Calculated properties

Task: estimate the r2SCAN result for an unsupported 3.07-nm-thick nanosheet with (111) faces, made of scandium trialuminide (Al₃Sc) (Pm3̄m, no. 221) (slab of 13 atomic layers, ordered N adlayer (3.5 atoms/nm²) on the top surface, 300 K, transport along [101̄], projected onto atomic spheres).
Answer: ballistic conductance fraction on the N adatoms 1.2 %, G_layer/G_total (ballistic, layer 1 from the top, Al/Sc) 5.4 %, G_layer/G_total (ballistic, layer 2 from the top, Al/Sc) 7.3 %, G_layer/G_total (ballistic, layer 3 from the top, Al/Sc) 7.0 %, G_layer/G_total (ballistic, layer 4 from the top, Al/Sc) 7.1 % and G_layer/G_total (ballistic, layer 5 from the top, Al/Sc) 8.4 %

Q: What does r2SCAN give for a free-standing 1.22 nm thick (11-20) film of Ru (P63/mmc) (9 atomic layers, 300 K, current along [0001], by projection on atomic spheres) (remark: magnetic here, unlike the bulk, perhaps spuriously; functionals differ widely on its moments)?
A: The layer-resolved ballistic conductance fraction (layer 1 from the top) is 13.5 %, the layer-resolved ballistic conductance fraction (layer 2 from the top) is 11.2 %, the layer-resolved ballistic conductance fraction (layer 3 from the top) is 10.0 %, the layer-resolved ballistic conductance fraction (layer 4 from the top) is 10.0 % and the layer-resolved ballistic conductance fraction (layer 5 from the top) is 10.4 %.